tetragonal LiSc [P4/nmm], P4/nmm ordering, 50% unlike pairs
functional: DFT-LDA
DOS within ~0.2 eV of E_F: 1.362 states/eV per atom

tetragonal Au₃In₃N₂Sb₂ [P4mm]
functional: r²SCAN
DOS within ~0.2 eV of E_F: 0.369 states/eV per atom

ZrTa2C3 [P-3m1], +2.4% uniaxial strain along [0001]
functional: r2SCAN+SOC
DOS within ~0.2 eV of E_F: 0.284 states/eV per atom
total energy per atom referenced to zero strain: 9.539 meV/atom
uniaxial stress σ (positive in tension): 10.99 GPa

tetragonal Cu₂LiP₂ [I4/mmm], +1.2% strain applied along the [001] axis
functional: DFT-LDA
DOS within ~0.2 eV of E_F: 0.180 states/eV per atom
total energy per atom referenced to zero strain: 1.196 meV/atom
uniaxial stress σ (positive in tension): 2.262 GPa

TiTa2Nb2N5 [R3m]
functional: revPBE
DOS within ~0.2 eV of E_F: 0.458 states/eV per atom

In4AuSb5 [Cm]
functional: GGA-PBE
DOS within ~0.2 eV of E_F: 0.381 states/eV per atom

L12 Ag3Au [Pm-3m]
functional: GGA-PBE
DOS within ~0.2 eV of E_F: 0.255 states/eV per atom
average electron speed at the Fermi level: 10.90 10⁵ m/s
G_H: 30.08 GPa
Hill-averaged Young's modulus: 82.42 GPa
single-crystal elastic constant C11: 128.4 GPa
single-crystal elastic constant C12: 94.51 GPa

orthorhombic MoSi₄Ta₂Ti [Pmm2]
functional: LAK
DOS within ~0.2 eV of E_F: 0.393 states/eV per atom